At the EAM (force field) level, rhombohedral Co2Pt2Ni3 in R-3m shows a bulk modulus of 183 GPa.
At the PET-OMat-S (machine-learned potential) level, rhombohedral In2Ga2Al3As7 in R3m shows a bulk modulus of 58 GPa.
At the DFT-PBEsol level, tetragonal Rb2CdSiTe4 in I-42m shows a bulk modulus of 18 GPa.
According to SevenNet-0 (machine-learned potential), monoclinic Ca2YRuO6 in C2/m (remark: not the ground state) has a bulk modulus of 138 GPa.
At the PET-OMAD-S (machine-learned potential) level, Nb4Zn3 in P6/mmm shows a bulk modulus of 152 GPa.
According to DFT-PBEsol, tetragonal CaIr2Al7 in I4/mmm has a bulk modulus of 99 GPa.
According to BLYP, cubic IrIn2 in Fm-3m (in the unit cell of IrPb2) has a bulk modulus of 30 GPa.
According to DFT-r2SCAN, tetragonal In4Bi3Sb in I4mm (remark: doubtful: it relaxed to a cell whose proportions differ from the given one's by over 8%) has a bulk modulus of 28 GPa.